DFT results

RhAsTe in Pca2$_{1}$
functional: DFT-PBEsol
lowest optical phonon at the zone centre (negative if imaginary): 102.0 cm⁻¹

InGa$_{2}$Te$_{3}$ in Cm
functional: rVV10
lowest optical phonon at the zone centre (negative if imaginary): 33.29 cm⁻¹

WRh4Pt4 in I4/mmm
functional: DFT-PBEsol
lowest optical phonon at the zone centre (negative if imaginary): 113.4 cm⁻¹

ScHfZr2 in Pnma
functional: DFT-PBEsol
lowest optical phonon at the zone centre (negative if imaginary): 52.60 cm⁻¹

Ti$_{2}$RhSi$_{2}$ in P4/mbm
functional: MACE-MPA-0 (machine-learned potential)
lowest optical phonon at the zone centre (negative if imaginary): 84.18 cm⁻¹

Ga$_{3}$NAsSb in Imm2
functional: SevenNet-0 (machine-learned potential)
lowest optical phonon at the zone centre (negative if imaginary): 48.63 cm⁻¹

CoCu$_{5}$Al$_{4}$ in C2/m
functional: EAM (force field)
lowest optical phonon at the zone centre (negative if imaginary): 15.38 cm⁻¹

Mg2Cd3Se3Te2 in R3m
functional: DFT-PBEsol
lowest optical phonon at the zone centre (negative if imaginary): 22.01 cm⁻¹

Sc$_{3}$Au$_{2}$Ga$_{4}$ in C2/m
functional: PET-MAD-S 1.6 (machine-learned potential)
lowest optical phonon at the zone centre (negative if imaginary): 51.79 cm⁻¹

Zr$_{4}$CuSe$_{4}$S$_{4}$ in F$\bar{4}$3m
functional: SevenNet-l3i5 (machine-learned potential)
lowest optical phonon at the zone centre (negative if imaginary): 52.40 cm⁻¹

Fe$_{2}$GeO$_{5}$ in Cmcm
functional: rigid-ion Morse (force field)
lowest optical phonon at the zone centre (negative if imaginary): 99.56 cm⁻¹

HfTiSi in P4/nmm
functional: PET-OMat-S (machine-learned potential)
lowest optical phonon at the zone centre (negative if imaginary): 98.39 cm⁻¹

Rh2InSn in I4/mmm
functional: DFT-PBEsol
lowest optical phonon at the zone centre (negative if imaginary): 81.47 cm⁻¹

FePd6Au5 in Cmmm
functional: DFT-r2SCAN
lowest optical phonon at the zone centre (negative if imaginary): 75.19 cm⁻¹

CaRh$_{2}$Ge$_{2}$ in P4/nmm
functional: DFT-PBEsol
lowest optical phonon at the zone centre (negative if imaginary): 58.79 cm⁻¹

La3Pt2NiZnSn2 in Amm2
functional: DFT-PBEsol
lowest optical phonon at the zone centre (negative if imaginary): 67.86 cm⁻¹